Crystal & Case & Theory & Remark & Result \\
\hline
bare Rh(111) & ordered monolayer of C6H6O (R-OH → RO* + ½ H2, R = phenyl), 4.6 molecules per nm², 2 per cell & rev-vdW-DF2 & - & average number of bonds between adsorbate and surface, N$_{b}$ 2.5 per molecule; mean bond length between adsorbate O and surface Rh 2.16 Å; d(C_mol–Rh_surf) 2.20 Å \\
4H-polytype SiC(0001) with every topmost Si atom bearing one OH & ordered monolayer of the aminosilane C10H17NSi (O-H* + R-SiMe2(NMe2) → O-SiMe2R* + HNMe2, R = phenyl), 2.44 molecules/nm², 1 per cell & rev-vdW-DF2 & on the hexagonally stacked one of this polytype's two terraces & average number of bonds between adsorbate and surface, N$_{b}$ 1 per molecule; d(Si_mol–O_surf) 1.69 Å \\
bare Ta(110) & ordered monolayer of the carboxylic acid C13H10O2 (R-COOH → RCOO* + ½ H2, R = biphenyl-4-yl), 4.35 molecules per nm², 2 per cell & rev-vdW-DF2 & a carboxylate has bent over, and binds through its carbon too & average number of bonds between adsorbate and surface, N$_{b}$ 7 per molecule; mean bond length between adsorbate O and surface Ta 2.17 Å; mean bond length between adsorbate C and surface Ta 2.48 Å \\
bare Ag(111) surface & ordered monolayer of the phosphonic acid C6H2F5O3P (R-PO(OH)2 → RPO3H* + ½ H2, R = pentafluorophenyl), 3.47 molecules/nm², 2 per cell & rev-vdW-DF2 & - & average number of bonds between adsorbate and surface, N$_{b}$ 3.5 per molecule; mean bond length between adsorbate O and surface Ag 2.44 Å \\
bare TiO$_{2}$(110) in the rutile structure & ordered monolayer of the phosphonic acid C7H9O3P (R-PO(OH)2 → RPO3H* + H*, R = benzyl, H* on a surface anion), 5.23 molecules/nm², 2 per cell & rev-vdW-DF2 & sensitive to the slab's thickness; not every molecule is bonded to the surface; protons moved, so the layer isn't quite the equation's product & average number of bonds between adsorbate and surface, N$_{b}$ 1 per molecule; mean bond length between adsorbate O and surface Ti 2.04 Å \\
bare Al(111) & ordered monolayer of the carboxylic acid C7HF5O2 (R-COOH → RCOO* + ½ H2, R = pentafluorophenyl), 4.15 molecules per nm², 2 per cell & rev-vdW-DF2 & - & average number of bonds between adsorbate and surface, N$_{b}$ 2 per molecule; mean bond length between adsorbate O and surface Al 1.90 Å \\